Computed values

Formula & Space group & System & Method & Remark & Result \\
\hline
reaction 2 Ru(Me-amd)2(CO)2(g) + 3 SiH3N(CH3)2(g) → Ru2Si3(s) + 4 CH3NCCH2(g) + 3 CH3NCH2(g) + 4 HCN(g) + 4 CO(g) + 12 H2(g) & - & Me-amd: N,N'-dimethylacetamidinate & ωB97M-V with measured sublimation enthalpies and rev-vdW-DF2's formation energy of the solid & this method missed its lab check & ΔH_rxn(298 K) 14.45 eV \\
SiH2I2* → SiH2I* + I* on Ru/Si-terminated RuSi(110) (CsCl-type) with 12.3 F per nm² already adsorbed & - & 0.97 nm² cell & optB88-vdW//rev-vdW-DF2 & the same calculation in rev-vdW-DF2 missed its lab check on clean surfaces' barriers; the surface itself rearranges; the layer rearranges into a lower form than its reference; an adsorbed state may be short-lived; it may split as it lands; the layer has a lower arrangement that the search missed; counts from the reactant's rearranged layer; the top may be too high, as its layer is in a higher form than the reactant's; may include a further rebuilding of the surface; only an estimate, as no saddle converged; further bonds break past the saddle & intrinsic activation energy of the surface step, from the adsorbed reactant 1.59 eV \\
amorphous-phase Ga2O3 & - & O atom (bonded to 3 Ga; 2.48 Å from the defect) at interstitial H (charge -1; as H on metal; nearest metals Ga at 1.5 Å, Ga at 2.5 Å, Ga at 2.8 Å, Ga at 3.0 Å and Ga at 3.2 Å) & r2SCAN & such values missed their lab check; a learned potential made the glass; usually not the lowest form at this charge; includes a lasting rearrangement of the glass & ¹⁷O NMR quadrupolar coupling parameter C_Q 5.93 MHz; asymmetry parameter of the nuclear quadrupole interaction 0.32 \\
adlayer of Me-amd on Al/Cu-terminated θ-CuAl2(101) & - & 1.41 nm² cell, Me-amd: N,N'-dimethylacetamidinate & rev-vdW-DF2 & not checked against measurements; the surface itself rearranges & integral formation energy per adsorbate at 2.1 nm⁻² coverage, vs. CH4(g), NH3(g) and H2(g) 2.95 eV; integral formation energy per adsorbate at 2.8 nm⁻² coverage, vs. CH4(g), NH3(g) and H2(g) 3.00 eV \\
GaMe3 adsorbed on bare zinc-blende ZnS(110) & - & coverage 0.82 per nm², intact & r2SCAN+rVV10 & - & net atoms-in-molecules (Bader) charge on the adsorbate -0.02 e; ΔE_vac on adsorption -0.15 eV \\
Ir monomer at an A step (square microfacet) on Pd(111) & - & - & RPBE & the same calculation in r2SCAN+rVV10 missed its lab check on barriers; the adatom is metastable, as it's lower once it enters or rearranges the surface; functionals disagree on its spin; the slab's magnetism may be an artefact & migration barrier on the upper terrace, by hopping 0.053 eV; migration barrier along the step bottom, by hopping 0.683 eV; descent saddle-point energy for the hop mechanism, relative to the upper-edge adsorption site 0.676 eV; saddle-point energy for hopping down the step relative to the terrace-diffusion saddle point 0.550 eV; saddle-point energy for step descent by exchange relative to the terrace-diffusion saddle point -0.127 eV \\
Al3Zr & I4/mmm & D023 structure & RPBE & - & unit-cell parameter a 4.041 Å; c 17.424 Å \\
Cl-covered Si0.5Ge0.5(100) surface (2×1, 1 Cl on each dimer atom) & - & etch step Cl2(g) → Cl (held as an anion, near the surface but with no covalent bond to it) + Cl (on a further Ge and a further Si), with the surface's Ge-Si parted (the first reaction of Cl2 near the Si-Ge back bond of (*Ge)2(*GeCl)SiCl), near the site: one Ge that starts bonded to Si at 2.38, Ge at 2.44, Ge at 2.44 and Ge at 2.45 Å, 1.22 nm² cell & r2SCAN+rVV10 & its k-points omit Γ, so the gap may be too wide; one random arrangement of the alloy & highest occupied level of the slab relative to the vacuum level before reaction -6.31 eV; pre-reaction lowest unoccupied energy level of the slab with respect to vacuum -4.82 eV \\
Ge(100)-(2×1), with one H on each dimer atom, after replacing 4.7 H per nm² by F & - & reaction H(surface) + 1/2 F2(g) → F(surface) + 1/2 H2(g), 1.28 nm² cell & RPBE//r2SCAN+rVV10 & r2SCAN+rVV10 missed its lab check on metals & average ΔE of reaction over the coverage range from zero to the present coverage -2.93 eV \\
amorphous In-Ga-Zn oxide (In:Ga:Zn = 2:3:1) & - & O atom (bonded to 2 In and 1 Ga; 2.58 Å from the defect) at an O vacancy holding two H (charge 0; as two H on metals; the missing O was bonded to 1 In, 2 Ga and 1 Zn; nearest metals Ga at 2.0 Å, Ga at 2.2 Å, In at 2.3 Å, Zn at 2.8 Å and Ga at 3.4 Å) & r2SCAN & not checked against measurements; a learned potential made the glass; with the core hole its sign may differ & initial-state chemical shift of the O 1s binding energy from its mean in the defect-free film -0.22 eV; initial-state O 1s core-level shift (CLS) from the same atom's binding energy in the pristine structure 0.24 eV \\
amorphous In-Ga oxide (In:Ga = 1:2) & - & O atom (neighbours Ga at 1.81 Å (which has 4 O), In at 2.08 Å (5 O), In at 2.26 Å (5 O); 2.54 Å from the defect) at an O vacancy (charge 0; the missing O was bonded to 2 In and 1 Ga; nearest metals Ga at 1.5 Å, In at 1.8 Å, In at 2.3 Å, Ga at 3.4 Å and Ga at 3.4 Å), 1 eV broadening, energy scale calibrated to ZnO's measured peak & r2SCAN with a full core hole & not checked against measurements; a learned potential made the glass & O K-edge XAS peak cross-section (1st of 3 peaks) 1.01 Mb; oxygen K-edge photoabsorption cross section at peak 2 of 3 0.72 Mb; maximum cross-section of the 3rd of 3 peaks in the O K-edge absorption spectrum 0.54 Mb \\
aqueous cleavage of the Si-O bond of Si(OH)2-O in the ring Si(OH)2O(SiH2O)2 (a cluster model of strained SiO2) by HF2⁻ with NH4⁺ & - & 3 further explicit waters, etchant at 1 mol/L, its parts already together, associative path & LC-ωPBE-D3(BJ)/SMD//B3LYP-D4 & this method missed its lab check & ΔG‡ at 25 °C (maximum rise in G from the reactants or any prior minimum) 59.7 kJ/mol; log₁₀(k_TST/s⁻¹) per bond (25 °C, [preassociated etchant] = 1 M) 2.3 \\
H-terminated Si(100)-(2×1) (one H per dimer atom) & - & etch step F2(g) → F (on the site's neighbour Si) + F (on the site's neighbour Si), with the surface's Si-Si and As-Si parted (the first reaction of F2 near the Si-Si back bond of (*Si)2(*SiH)SiH; doped with As; As in place of a subsurface Si, two bonds from the site), 1.18 nm² cell & r2SCAN+rVV10 & for very heavy doping, and the dopant's effect is uncertain by about 0.1 eV & dipole change Δμ per cell along the outward surface normal (adsorbed-product state minus starting surface) -0.32 e Å \\
α-cristobalite SiO2(101) with 4.9 Q³ silanols/nm² & - & Zr atom (in C12H29O4Zr; bonded to 4 O, and to 2 O of the surface) of reacted Zr(OiPr)4 (turned into C12H29O4Zr (with H from the slab, on O)), coverage 0.61 per nm² & PBEsol ΔSCF on r2SCAN+rVV10 geometries & its lab check passed, but had no case like this; its calibration, in a metal, may not carry over; other products may be lower; less sure for a transition metal in a compound & Zr 3d5/2 binding energy (referenced to the vacuum level of the adsorbate-free surface, calibrated to one measured line) 186.29 eV \\
fluorinated rutile SnO2 (110) facet with 9.3 × 10¹⁴ F atoms/cm² & - & ligand transfer F* + Si(CH3)4 → CH3* + SiF(CH3)3, which hands CH3 to a top Sn atom (originally bonded to 5 O and 1 F), 1.29 nm² cell & r2SCAN+rVV10 & not checked against measurements; sensitive to the slab's thickness & E_ads of the reactant prior to reaction (more negative = stronger binding) -0.51 eV; reaction energy to the adsorbed products, referenced to the separated reactants, excluding desorption -0.78 eV; overall reaction energy for the lowest-energy surface structure found, separated reactants to separated products -1.14 eV \\
a Si dangling bond (backed by two O and one Si) with added O near the interface of SiO2 on Si(001) (model 2) & - & 0.9 Å into the amorphous SiO2 from interface 1 & HSE06 & one site in one model; the defect moves or rebonds away from this site; the site was built around H, so may be tight; a lower structure may be missing; the passivant also bonds to other atoms; not checked against measurements & binding energy of O relative to a free O atom (positive if bound), charge state +1 before and after binding 5.48 eV; oxygen binding energy referenced to the free atom for a Fermi level at the silicon valence band edge (positive when bound) 5.48 eV; binding energy Eb with respect to a free O atom (EF at Si mid-gap, Eb > 0 if bound) 5.48 eV; oxygen binding energy referenced to the free atom for a Fermi level at the silicon conduction band edge (positive when bound) 6.22 eV \\
Ta48Ti12N40 in amorphous form & - & melt-quenched & r2SCAN on PBEsol geometries & one sample is partly crystalline; a learned potential made the glass & estimated proportion of the projected density of states (PDOS) at EF due to Ta 72 %; estimated proportion of the projected density of states (PDOS) at EF due to Ti 20 %; estimated proportion of the projected density of states (PDOS) at EF due to N 8 % \\
monoclinic ZrO2 & P21/c & C on O's site next to Ga on Zr's site, charge +2, spin 1/2, on the O site with 3 Zr at a mean 2.09 Å, about C1 symmetry, nucleus: Ga with 1 C at 1.90 Å and 4 O at 1.93 to 2.04 Å, part of the defect, 1.9 Å from the atom with the most spin & PBEsol on HSE06 geometries & - & CQ(⁶⁹Ga) -26.3 MHz; spin-up minus spin-down electron count in the atom's Voronoi cell 0.033 electrons \\
gaseous AlMe2(NHMe) & - & name: dimethyl(methylamido)aluminium & binary-encounter-Bethe (BEB) theory on G0W0 levels//ωB97X-D3(BJ) & this method missed its lab check & peak electron-impact TICS 15.6 Å² \\
the reaction (CH3)3CNH2* → CH3C(CH2)(CH3)NH2* + H* on Ir(111) precovered with 3.1 acac per nm² & - & 1.61 nm² cell, acac: acetylacetonate & harmonic transition-state theory on optB88-vdW//rev-vdW-DF2 & the same calculation in rev-vdW-DF2 missed its lab check on clean surfaces' barriers; the layer has a lower arrangement that the search missed; the layer rearranges into a higher form than its reference, and a lower one may exist; the search may have missed a lower arrangement of the layer; any barrier to entering the layer is left out; may be too fast, as any rise to the separated fragments isn't counted & log10 of the reactive sticking coefficient at 300 °C, neglecting site blocking by the layer -8.9 \\
LiF(100) & - & ligand transfer F* + Sn(CH3)4 → CH3* + SnF(CH3)3, which hands CH3 to a top Li atom (originally bonded to 5 F), 1.18 nm² cell & RPBE//r2SCAN+rVV10 & r2SCAN+rVV10 missed its lab check on barriers; a lower path may exist & reaction barrier with respect to the adsorbed reactant 2.69 eV; ΔETS (relative to the separated reactants) 2.98 eV; ETS − E_products(ads) 0.40 eV; overall energy barrier, desorption included (largest energy rise from any state to any later state) 2.98 eV \\
added Sn atom in a-TaB2 & - & relaxed from the largest voids, mean over sites & RPBE on r2SCAN geometries & the same calculation in r2SCAN missed its lab check; a learned potential made the glass; other atoms move most in some hops; single hops understate the barrier to diffusion & lowest single-hop migration barrier 2.41 eV; solution energy at the saddle point of the lowest-barrier hop, relative to bulk Sn 6.17 eV \\
rock-salt PbSe & Fm-3m & O incorporated on the Se sublattice (O_Se), with the pure elements as reservoirs & rev-vdW-DF2 with HSE06 band edges & not checked against measurements & ΔHf (EF = E_VBM + Eg/2) -0.37 eV; favored charge state for the Fermi level at the gap center 0.00 e \\
TiN(111) with a mixed O/OH termination (O:OH = 2:1) filling all sites of the next N layer & - & surface O atom (bonded to 3 Ti; 0.1 Å below the adsorbate-free surface's top heavy atom) beside reacted CF2 (turned into CHF2 (with H from the slab, on O)), coverage 1.08 per nm² & r2SCAN+rVV10 & an idealized termination; other products may be lower & length of the shortest oxygen–titanium bond 1.95 Å; O-Ti bond length (max) 1.98 Å \\